Computed values

## Ti₅MoN₆ (P3₁12, trigonal)
r2SCAN meta-GGA results
net magnetic moment μ: 0.00 μB per atom

## stannite-type Ag₂ZnGeS₄
HSE06 hybrid DFT results
calculated Eg: 1.75 eV
measured: band gap 2.5 eV (tetragonal)

## Li₂CeP₂ (P-3m1, trigonal)
DD-r2SCANH with spin-orbit coupling results
DD-r²SCANH direct–fundamental gap difference Eg,dir − Eg: 0.10 eV

## GdAl₄ (103) surface (Imma, orthorhombic)
r2SCAN meta-GGA results
specific surface energy: 1.26 J/m2

## LiZr₄Te₈ (C2/m, monoclinic)
r2SCAN meta-GGA results
ρ_calc: 5.84 g/cm^3
formation energy with respect to competing phases: -2 meV per atom
cohesion energy: 4.37 eV/atom
density of states at the Fermi level: 0.36 per eV per atom

## CuHg₂InS₄ (I-4, tetragonal), elements: metals
r2SCAN meta-GGA results
E_form of the lowest-energy stoichiometric antisite pair: 0.25 eV

## ZrW7S16 (R3m)
HSE06+D3 results
calculated Eg: 0.00 eV

## AuZnGa (F-43m, cubic)
r2SCAN meta-GGA results
E_f: -0.21 eV/atom

## Mg₃HfRh₄ (P4/mmm, tetragonal)
r2SCAN meta-GGA results
remark: −0.94 eV and −0.73 eV on other faces
meta-GGA (r2SCAN) adsorption energy for *H: -0.941 eV

## ScNbGe (P4/nmm, tetragonal)
r2SCAN, for its lowest face results
surface energy: 1.13 J/m2
WF: 2.56 eV

## Ag₂CdSiSeS₃ (010) surface (Cm, monoclinic)
the study of adsorption in HSE06+D4 (starting from r2SCAN's structures) results
energy of adsorption of CO from the D4-corrected HSE06 hybrid functional: -0.46 eV

## CaNbO4 (P21/c)
HSE06 hybrid DFT results
E_f: -2.57 eV/atom

## BiGaSe₃ (010) surface (Ama2, orthorhombic)
r2SCAN+D4 results
specific surface energy: 0.10 J/m2

## Li₂HgSiO₄ (Pmn2₁, orthorhombic)
r2SCAN meta-GGA results
E_f: -2.14 eV/atom

## LaSn₅ (Pmma, orthorhombic)
r2SCAN+rVV10 results
area fraction of the dominant facet family in the Wulff shape: 35 %
Wulff shape elongation: 1.05

## MoCoP₂ (11-28) surface (P6₃/mmc, hexagonal), spin-unpolarized
DFT (PBEsol) results
work function: 4.95 eV

## K₂NaGaP₂ (Ibam, orthorhombic)
r2SCAN+rVV10 results
net magnetic moment μ: 0.00 μB per atom

## Pb₁₅CdO₁₆ (Cm, monoclinic)
HSE06+D3 results
calculated Eg: 2.83 eV

## IrPd₂Be₃ (001) surface (P4/mmm, tetragonal)
PET-MAD, on structures that it relaxed and DFT didn't results
remark: on the Pd side of (001), nearest to Pd
Ea(H₂(g) dissociative adsorption, MLIP//MLIP): 0.01 eV
MLIP activation barrier Ea for dissociation of adsorbed H₂ at MLIP-optimized geometries: 0.17 eV
transition-state energy for H₂ dissociation (MLIP energies and geometries): 0.01 eV
co-adsorption energy of neighbouring H₂ fragments from a machine-learning interatomic potential at its own optimised geometries: -0.42 eV

## LaPdTl (P-62m, hexagonal)
r2SCAN meta-GGA results
E_f: -0.75 eV/atom

## ScSe2 (C2/m), (001) surface
r2SCAN meta-GGA results
specific surface energy: 0.38 J/m2

## Ag₁₂Al₁₁SbSe₁₂S₁₂ (P1, triclinic)
r2SCANh results
calculated Eg: 2.30 eV

## MgIn₂Te₄ (I-4, tetragonal)
r2SCAN+rVV10 results
ρ_calc: 5.15 g/cm^3
formation energy with respect to competing phases: -11 meV per atom
cohesion energy: 3.05 eV/atom
measured: MgIn2Te4 (β-Cu2HgI4 type, I-42m): density 5.39 g/cm³

## ThRuAsN (P4/nmm, tetragonal)
r2SCAN meta-GGA results
bulk elastic modulus: 115 GPa